Simulation summary

HSE06 ΔSCF on r2SCAN+rVV10 geometries run on amorphous HfO2 surface at a coverage of 6.7 OH per nm², surface Hf atom (bonded to 6 O, and to C of the adsorbate; 3.8 Å below the adsorbate-free surface's top heavy atom) beside intact adsorbed CF2, adsorbed at a surface density of 0.84 × 10¹⁴ per cm² (remark: its lab check passed, but had no case like this; one small patch, and a learned potential made the glass; partly dissociated, with a bond stretched by over 18%; at best metastable, as a reacted form is lower; a bond of the surface opens; less sure for a transition metal in a compound) finished: Hf 4f7/2 binding energy shift relative to the substrate peak = 0.00 eV